First-principles data

SbNiO3 (R3) by MACE-MPA-0 (machine-learned potential) => K_0 150 GPa
Ba3Al2In2 (Immm) by PET-MAD-S 1.6 (machine-learned potential) => K_0 27 GPa